crystal & space group & functional & remark & net moment [μB per atom] \\
\hline
WMo5BC3 & #38 & r2SCAN & - & 0.0 \\
thallium rhenium selenide TlReSe2 & #146 & r²SCAN+rVV10 & - & 0.0 \\
titanium vanadium cobalt boride TiV2Co3B3 & #38 & r2SCAN & - & 0.4 \\
LiOsO2F2 & #109 & r2SCAN & - & 0.0 \\
Li2CrCl3F & C2/m & r²SCAN+U & the magnetic order is undecided & 0.6 \\
cesium iron chloride Cs2FeCl6 & #225 & r²SCAN+U & - & 0.4 \\
ErPt2Al & R-3m & PBE & 4f moments left out & 0.0 \\
intermetallic Li2MgAl & #216 & HSE06 & - & 0.0 \\
intermetallic ZrTiAg & #107 & r2SCAN & - & 0.0 \\
intermetallic TaZn & #221 & r2SCAN & - & 0.0 \\
NiMn2P3O9F3 & #19 & r²SCAN+rVV10 & - & 0.0 \\
C2H4O2SeS & #7 & r²SCAN+rVV10 & - & 0.0 \\